First-principles data

Q: What does r2SCAN give for tetragonal yttrium rhodium platinum boride (YRh₂PtB) in P4/mmm?
A: The mean Bader charge (Y) is 1.81 e, the mean Bader charge (Rh) is -0.50 e, the mean Bader charge (Pt) is -0.86 e and the mean Bader charge (B) is 0.06 e.

Task: estimate the r2SCAN+rVV10 result for monoclinic sodium cerium tin selenide (Na₂CeSn₃Se₆) in C2/m.
Answer: mean Bader charge (Na) 0.85 e, mean Bader charge (Ce) 1.79 e, mean Bader charge (Sn) 0.99 e and mean Bader charge (Se) -1.08 e

Task: estimate the r2SCAN result for orthorhombic intermetallic TiV₂Rh₅ in Pbam.
Answer: mean Bader charge (Ti) 1.52 e, mean Bader charge (V) 1.21 e and mean Bader charge (Rh) -0.79 e

Task: estimate the r2SCAN+rVV10 result for Tl3Mg2PaSe6 in C2/m.
Answer: mean Bader charge (Tl) 0.56 e, mean Bader charge (Mg) 1.68 e, mean Bader charge (Pa) 2.17 e and mean Bader charge (Se) -1.20 e

Task: estimate the r2SCAN result for Sc8PSe4S3 in R-3m.
Answer: mean Bader charge (Sc) 1.62 e, mean Bader charge (P) -2.08 e, mean Bader charge (Se) -1.44 e and mean Bader charge (S) -1.70 e

Q: What does r2SCAN+rVV10 give for monoclinic C₇H₇MgNO₆ in C2/c?
A: The mean Bader charge (N) is -1.37 e, the mean Bader charge (H) is 0.42 e, the mean Bader charge (Mg) is 1.77 e, the mean Bader charge (C) is 0.64 e and the mean Bader charge (O) is -1.31 e.

Q: What does r2SCAN give for LaCeS2F2 in P4mm?
A: The mean Bader charge (La) is 2.10 e, the mean Bader charge (Ce) is 2.07 e, the mean Bader charge (S) is -1.25 e and the mean Bader charge (F) is -0.83 e.

Task: estimate the r2SCAN result for orthorhombic intermetallic Ti₆NiZn₅ in Immm.
Answer: mean Bader charge (Ti) 1.13 e, mean Bader charge (Ni) -1.51 e and mean Bader charge (Zn) -1.05 e

Q: What does r2SCAN give for orthorhombic intermetallic LaCu₃Al₂ in Cmcm?
A: The mean Bader charge (La) is 1.51 e, the mean Bader charge (Cu) is -1.38 e and the mean Bader charge (Al) is 1.31 e.

Q: What does r2SCAN+rVV10 give for Bi2Hg3S2Cl8 in C2/m?
A: The mean Bader charge (Bi) is 1.77 e, the mean Bader charge (Hg) is 0.71 e, the mean Bader charge (S) is -0.35 e and the mean Bader charge (Cl) is -0.62 e.

Task: estimate the r2SCAN result for tetragonal intermetallic PrNi₉In₂ in P4/mbm.
Answer: mean Bader charge (Pr) 1.53 e, mean Bader charge (Ni) -0.26 e and mean Bader charge (In) 0.40 e

Q: What does r2SCAN give for orthorhombic calcium rhodium copper silicide (Ca₂Rh₂CuSi₃) in Amm2?
A: The mean Bader charge (Ca) is 1.41 e, the mean Bader charge (Rh) is -1.02 e, the mean Bader charge (Cu) is -0.64 e and the mean Bader charge (Si) is -0.04 e.

Task: estimate the r2SCAN result for monoclinic cesium lanthanum fluoride (Cs₃LaF₇) in Cm.
Answer: mean Bader charge (Cs) 0.92 e, mean Bader charge (La) 2.33 e and mean Bader charge (F) -0.73 e

Q: What does r2SCAN give for triclinic intermetallic Au₈ZnGa₂ in P1̄?
A: The mean Bader charge (Au) is -0.28 e, the mean Bader charge (Zn) is 0.70 e and the mean Bader charge (Ga) is 0.78 e.

Task: estimate the r2SCAN+U result for orthorhombic Mn₃ClF₅ in Cmmm.
Answer: mean Bader charge (Mn) 1.63 e, mean Bader charge (Cl) -0.73 e and mean Bader charge (F) -0.83 e

Q: What does r2SCAN give for Ti6Ir7Al16 in Fm-3m?
A: The mean Bader charge (Ti) is 1.12 e, the mean Bader charge (Ir) is -4.89 e and the mean Bader charge (Al) is 1.72 e.